Simulation summary

Pt2AgCu5 (I4/mmm) / r2SCAN+SOC / electronic density of states near the Fermi level (within about 0.2 eV): 0.364 states/eV per atom
Ag₃Au₃O₄ (No. 166) / DFT (PBEsol) / electronic density of states near the Fermi level (within about 0.2 eV): 0.692 states/eV per atom
W₇Cu (No. 12), in the unit cell of W₇Ag / HISS / electronic density of states near the Fermi level (within about 0.2 eV): 0.290 states/eV per atom
VWAuPt (No. 47) / r2SCAN meta-GGA / electronic density of states near the Fermi level (within about 0.2 eV): 0.844 states/eV per atom / mean magnitude of the group velocity on the Fermi surface: 3.448 10⁵ m/s / Drude ħω_p (rms average over x, y and z): 5.070 eV / (ρλ)_avg over directions: 8.696 10⁻¹⁶ Ω m²
PdAuZn (No. 107), (001) in-plane biaxial strain of +0.75% / DFT (PBEsol) / electronic density of states near the Fermi level (within about 0.2 eV): 0.304 states/eV per atom / mean magnitude of the group velocity on the Fermi surface: 8.642 10⁵ m/s / energy relative to the unstrained structure: 0.566 meV atom⁻¹ / average in-plane stress (σxx + σyy)/2 (tensile > 0): 0.519 GPa
TaAu (No. 67) / WC / electronic density of states near the Fermi level (within about 0.2 eV): 0.702 states/eV per atom / mean magnitude of the group velocity on the Fermi surface: 4.834 10⁵ m/s
AuIn₃ (No. 25) / r2SCAN meta-GGA / electronic density of states near the Fermi level (within about 0.2 eV): 0.406 states/eV per atom / mean magnitude of the group velocity on the Fermi surface: 13.02 10⁵ m/s
Cu₂Ga₃ (No. 164), [0001] axis strained uniaxially by +2.25% / optB88-vdW / electronic density of states near the Fermi level (within about 0.2 eV): 0.364 states/eV per atom / energy relative to the unstrained structure: 1.388 meV atom⁻¹ / uniaxial normal stress (compression negative): 1.161 GPa
diniobium carbide (No. 136) / MVS / electronic density of states near the Fermi level (within about 0.2 eV): 0.495 states/eV per atom
MgY₂ScC (No. 123) / DFT (PBEsol) / electronic density of states near the Fermi level (within about 0.2 eV): 0.991 states/eV per atom / Hill-averaged shear modulus GH: 51.51 GPa / isotropic Young's modulus in the Voigt–Reuss–Hill (VRH) scheme: 125.9 GPa / C11: 144.3 GPa / C12: 36.55 GPa / C13: 40.57 GPa
Sr₂MnO₃ (No. 71) / AM05 / electronic density of states near the Fermi level (within about 0.2 eV): 0.179 states/eV per atom / spin polarization around the Fermi energy: -29.09 % / largest local spin magnetic moment μ_spin: 3.239 μB
W₂AlC (No. 194) / TM / electronic density of states near the Fermi level (within about 0.2 eV): 0.680 states/eV per atom